Cs2BaThS4 in P2/m | r2SCAN+rVV10 | field gradient Vzz (Ba): 9.86 ×10²¹ V/m² | field gradient's asymmetry (Ba): 0.80 | quadrupole coupling size (Ba): 56.3 MHz | highest NQR line (Ba): 31.0 MHz | field gradient Vzz (Th): 24.4 ×10²¹ V/m² | field gradient's asymmetry (Th): 0.74
monoclinic Tl5At2Cl3 in #12 | r2SCAN+rVV10 | field gradient Vzz (At): 4.61 ×10²¹ V/m² | field gradient's asymmetry (At): 0.52